DFT results

When a (010) slab of La$_{3}$Bi$_{7}$ (ca. 13 Å thick, outermost bismuth exchanged for arsenic) is calculated with hybrid DFT (HSE06), the average DOS within approximately ±0.2 eV of the Fermi level is 0.436 states/eV per atom. When tetragonal Cu$_{3}$Sc$_{2}$AlSiSe$_{8}$ in P$\bar{4}$ is calculated with DFT (r2SCAN), the mixing energy relative to Cu$_{3}$Sc$_{3}$SiSe$_{8}$ and Cu$_{3}$Al$_{3}$SiSe$_{8}$ in the P$\bar{4}$ structure is 2.329 meV atom⁻¹. We ran hybrid DFT (HSE06) on the (101) tetragonal Ag$_{4}$Zn$_{5}$Al surface in P4/mmm (11.0 Å thick film) and found that its average DOS within approximately ±0.2 eV of the Fermi level is 0.228 states/eV per atom. When a neutral Ga vacancy (next to 1 Ga, 2 S and 1 Se) in a sheet of Ga2SeS (32-atom cell) is calculated with PBEsol+D3 (remark: doubtful), the net spin magnetisation per cell is 0.002 μ_B and the maximum spin magnetic moment on a single atom is 0.000 μ_B. When a neutral missing Te atom (site 3 of 3) in orthorhombic Pb$_{4}$SnSe$_{2}$Te$_{3}$ in Imm2 (relative to the pure elements, supercell of 30 atoms) is calculated with WC (remark: doubtful: it includes the strain energy of another functional's geometry), the E$_{f}$ is 2.22 eV. When Pt substituting for Pd (next to 1 Bi, 7 Pd and 3 Se) in Pd4BiSe in C2/m (1 in 16) is calculated with DFT-LDA, the average DOS within approximately ±0.4 eV of the Fermi level is 0.512 states/eV per atom. When the (010) orthorhombic Nb$_{5}$Cr surface in Cmmm (13.4 Å thick film) is calculated with mBEEF (remark: doubtful: it includes the strain energy of another functional's geometry), the surface formation energy is 2.07 J/m2. When a neutral missing Mg atom in tetragonal MgScIrPt in P4mm (simulation box of 32 atoms) is calculated with DFT (PBEsol), the average DOS within approximately ±0.4 eV of the Fermi level is 0.285 states/eV per atom.